r2SCAN meta-GGA gives tetragonal CrIr2Mo (I4/mmm) a DOS at EF with SOC of 0.75 per eV per atom.
r2SCAN meta-GGA predicts that TiTaSi2Sb2 (P4mm) has a DOS at EF with SOC of 0.29 per eV per atom.
r2SCAN meta-GGA predicts that tetragonal CeCu2Sn2 (P4/nmm) has a DOS at EF with SOC of 0.41 per eV per atom.
r2SCAN meta-GGA predicts that tetragonal LaPPd2Pt (P4/nmm) has a DOS at EF with SOC of 0.39 per eV per atom.